Simulation summary

| crystal | symmetry | functional | result |
|---|---|---|---|
| rhombohedral intermetallic MnPd4Al3 | R-3m, #166 | DFT (r2SCAN) | avg. Bader charge (Mn) 0.86 e; avg. Bader charge (Pd) -1.54 e; avg. Bader charge (Al) 1.77 e |
| monoclinic YBiFe6(BO3)8 | P2, #3 | r2SCAN+U | avg. Bader charge (Y) 2.33 e; avg. Bader charge (Bi) 2.08 e; avg. Bader charge (Fe) 2.02 e; avg. Bader charge (B) 2.42 e; avg. Bader charge (O) -1.50 e |
| tetragonal MnPd7Sb2As2 | I4/mmm, #139 | DFT (r2SCAN) | avg. Bader charge (Mn) 0.96 e; avg. Bader charge (Pd) -0.30 e; avg. Bader charge (Sb) 0.41 e; avg. Bader charge (As) 0.17 e |
| tetragonal intermetallic ZrPd6Ag | P4/mmm, #123 | DFT (r2SCAN) | avg. Bader charge (Zr) 1.84 e; avg. Bader charge (Pd) -0.33 e; avg. Bader charge (Ag) 0.12 e |
| orthorhombic CsZnMoF6 (cesium zinc molybdenum fluoride) | Imma, #74 | r2SCAN+U | avg. Bader charge (Cs) 0.95 e; avg. Bader charge (Zn) 1.53 e; avg. Bader charge (Mo) 2.17 e; avg. Bader charge (F) -0.78 e |
| MgNiAs | Pnma | DFT (r2SCAN) | avg. Bader charge (Mg) 1.65 e; avg. Bader charge (Ni) -0.33 e; avg. Bader charge (As) -1.32 e |
| triclinic Er6IrI10 (erbium iridium iodide) | P-1, #2 | r2SCAN+rVV10 | avg. Bader charge (Er) 1.69 e; avg. Bader charge (Ir) -3.12 e; avg. Bader charge (I) -0.70 e |
| ThPd2Si2 | I4/mmm | DFT (r2SCAN) | avg. Bader charge (Th) 1.89 e; avg. Bader charge (Pd) -0.81 e; avg. Bader charge (Si) -0.14 e |